{"formula": "BiFeO3", "sg": "R3m", "xc": "r2SCAN", "remark": "doubtful", "energy relative to the C2/m phase [meV atom⁻¹]": 9.75}
{"formula": "Se", "sg": "Pbam", "xc": "MACE-MPA-0 (machine-learned potential)", "remark": "doubtful: it includes the strain energy of another functional's geometry", "energy relative to the C2/m phase [meV atom⁻¹]": -24.42}
{"formula": "SnCdO3", "sg": "Pnma", "xc": "PBEsol", "energy relative to the C2/m phase [meV atom⁻¹]": -80.85}
{"formula": "ilmenite-type LiNbO3", "sg": "R-3", "xc": "PBEsol", "energy relative to the C2/m phase [meV atom⁻¹]": -23.74}
{"formula": "Al2O3", "sg": "R3m", "xc": "SevenNet-0 (machine-learned potential)", "energy relative to the C2/m phase [meV atom⁻¹]": 89.15}
{"formula": "BiSe2", "sg": "Pa-3", "xc": "GFN1-xTB (tight binding)", "energy relative to the C2/m phase [meV atom⁻¹]": 269.7}
{"formula": "BiPb", "sg": "P-6m2", "xc": "TPSS", "remark": "doubtful: it includes the strain energy of another functional's geometry", "energy relative to the C2/m phase [meV atom⁻¹]": -113.3}
{"formula": "CuIr", "sg": "R-3m", "xc": "PW91", "remark": "doubtful: it includes the strain energy of another functional's geometry", "energy relative to the C2/m phase [meV atom⁻¹]": -361.4}
{"formula": "ε-TiO", "xc": "r2SCAN", "remark": "doubtful: it includes the strain energy of another functional's geometry", "energy relative to the C2/m phase [meV atom⁻¹]": -66.21}
{"formula": "akimotoite (MgSiO3)", "sg": "R-3", "xc": "PBE", "remark": "doubtful: it includes the strain energy of another functional's geometry", "energy relative to the C2/m phase [meV atom⁻¹]": -129.2}
{"formula": "Ta2S5", "sg": "P2/m", "xc": "RPBE", "remark": "doubtful: it includes the strain energy of another functional's geometry", "energy relative to the C2/m phase [meV atom⁻¹]": 97.83}
{"formula": "ilmenite-type SnZnO3", "sg": "R-3", "xc": "PBEsol", "energy relative to the C2/m phase [meV atom⁻¹]": -18.04}
{"formula": "CuLiO2", "sg": "R-3m", "xc": "MACE-MPA-0 (machine-learned potential)", "remark": "not the ground state", "energy relative to the C2/m phase [meV atom⁻¹]": 79.39}
{"formula": "CaCl2-type VO2", "sg": "Pnnm", "xc": "MACE-MPA-0 (machine-learned potential)", "energy relative to the C2/m phase [meV atom⁻¹]": 0.03}
{"formula": "ordered Mg0.5Zn0.5O", "sg": "R-3m", "xc": "revPBE", "remark": "doubtful: it includes the strain energy of another functional's geometry", "energy relative to the C2/m phase [meV atom⁻¹]": 3.04}
{"formula": "Ti3NbO8", "sg": "P6_3mc", "xc": "r2SCAN", "energy relative to the C2/m phase [meV atom⁻¹]": 90.44}